Simulation summary

r²SCAN predicts that an Al3PAs2(11-20) slab (space group P3m1) (slab thickness = 9.9 Å) has an electron affinity of 4.59 eV. PBE gives FeRh2Sb (space group I4/mmm) a magnetic moment of 0.84 μB per atom. As measured, FeRh2Sb (phase not stated) has a saturation moment per atom of 0.7 μB (77 K, in 7 kOe). PBEsol gives Al5PAs4 (space group R3m) a formation energy of -0.46 eV per atom. PBE predicts that a two-dimensional crystal of BiSbSTe2 (remark: doubtful) has an electron affinity of 4.98 eV. r²SCAN predicts that ordered PbS0.6Se0.4 (space group R-3m) (remark: doubtful: it includes the strain energy of another functional's geometry) has a formation energy of -0.69 eV per atom. PET-OMat-S (machine-learned potential) predicts that a Zr2PtNi(010) slab (space group Amm2) (slab thickness = 10.1 Å) has a surface energy of 1.64 J/m². rev-vdW-DF2 gives a two-dimensional crystal of CuSb4AlTe8 (space group C2/m) (1L nanosheet) an electron affinity of 3.49 eV. r²SCAN predicts that AlIn2GaAs4 (space group P-42m) has a density of 5.095 g/cm³, a mean distance to the nearest neighbour of 2.514 Å, a lattice constant a of 5.875 Å, a lattice constant c of 5.912 Å, a mean distance from In to its 4 nearest neighbours of 2.622 Å and a mean distance from Al to its 4 nearest neighbours of 2.477 Å. PBEsol predicts that a two-dimensional crystal of Sn2Pt2Se7S has a formation energy of -0.37 eV per atom. MS2 gives ordered Sn0.625Si0.375 (space group P-43m) (remark: doubtful: it includes the strain energy of another functional's geometry) a formation energy of 0.18 eV per atom. PBEsol predicts that scandium replacing hafnium (8-fold site) in Hf5GaSn3 (space group P63/mcm) (sublattice concentration 1/20) has a density of states within about 0.4 eV of the Fermi level of 0.576 states/eV per atom. PBEsol gives N substituting for O (next to 2 Ge and 1 Hf) in HfGe2SiO8 (space group Cmmm) (12.5% N) (remark: doubtful) a largest spin moment on one atom of 0.505 μB. LDA predicts that the (100) surface of YNi2Ge2 (space group I4/mmm) (8.1 Å film) has a density of states within about 0.2 eV of the Fermi level of 0.675 states/eV per atom. PBEsol predicts that a neutral nitrogen vacancy defect (site 3 of 4) in GeSi2N4 (space group Cc) (periodic cell with 28 atoms) has a mean outward shift of the defect site's first shell of neighbours of -0.041 Å and a largest shift of a host atom of 0.171 Å. revPBE predicts that a (110)-oriented film of KCl (thickness ≈ 11 Å) has a calculated band gap of 4.74 eV. HSE06 predicts that an alpha-RbAlF4(100) slab (space group P4/mbm) (slab thickness = 10.4 Å) has an electron affinity of 1.12 eV. LDA gives GaAl3As4 (space group R3m) a lattice constant a of 3.982 Å, a lattice constant c of 38.99 Å, a density of 4.190 g/cm³, a mean distance to the nearest neighbour of 2.437 Å and a shortest distance between two atoms of 2.432 Å. PET-OMat-S (machine-learned potential) gives Nb2CN (space group C2/m) a volume of 11.3 Å³ per atom. PBE predicts that K2H4PN (space group Pm) has a density of 1.397 g/cm³, a mean distance to the nearest neighbour of 1.632 Å, a lattice constant a of 5.723 Å, a lattice constant b of 4.336 Å, a lattice constant c of 6.133 Å and a β of the conventional cell of 96.39 °. rev-vdW-DF2 gives a neutral germanium vacancy defect in PtGeSb2Te5 (space group P3m1) (periodic cell with 36 atoms) a density of states within about 0.4 eV of the Fermi level of 0.500 states/eV per atom. PBEsol gives the (11-20) surface of YAuGe (space group P63mc) (8.8 Å film) (remark: doubtful) a density of states within about 0.2 eV of the Fermi level of 0.321 states/eV per atom. r2SCAN+rVV10 predicts that the (11-20) surface of wurtzite InSb (space group P63mc) (11.7 Å film) has an ionization energy of 4.92 eV. As measured, InSb (F-43m) has an ionisation energy of 4.77 eV (photothreshold). r²SCAN gives a neutral Te vacancy in Cd4Te3Se (space group R3m) (under -3% of biaxial strain in the (111) plane, 32-atom cell, from the pure elements) (remark: doubtful: it includes the strain energy of another functional's geometry) a formation energy of 1.31 eV. MACE-MPA-0 (machine-learned potential) predicts that K2TaNbO6 (space group R3m) has an energy of mixing from KNbO3 and KTaO3 in the R3m structure of 0.857 meV/atom. LDA gives a (110)-oriented film of TiO2 (thickness ≈ 13 Å, Se substituted for the outermost O) a work function of 5.69 eV. PBE predicts that a neutral oxygen vacancy defect in rock-salt ZnO (Zn-rich limit, 32-atom supercell) has a formation energy of 1.32 eV. PBEsol gives TaRe2 (space group I4/mmm) a formation energy of -0.09 eV per atom. PBE gives a RhAl3(111) slab (space group Pm-3m) (slab thickness = 6.7 Å) a density of states within about 0.2 eV of the Fermi level of 0.428 states/eV per atom. r2SCAN+rVV10 gives a TaVO5(010) slab (space group P21/m) (slab thickness = 3.7 Å) an ionization energy of 7.20 eV. PBE predicts that Hf2InC MAX phase (space group P63/mmc) has a density of states within about 0.4 eV of the Fermi level of 0.267 states/eV per atom. PET-OMat-S (machine-learned potential) gives Al2GaP3 (space group Cmc21) an energy of mixing from GaP and AlP in the P63mc structure of 1.450 meV/atom. PBEsol gives an ordered Si0.5Ge0.5(0001) slab (space group R-3m) (d_slab = 19.2 Å, hydrogen termination) an electron affinity of 3.78 eV.